Calculations on CuCoV2O7 [C2, no. 5] with PBE+U yield a cell parameter a of 7.759 Å, a b lattice parameter of 8.187 Å, a lattice parameter c of 10.27 Å and a β (conventional cell) of 109.8 deg.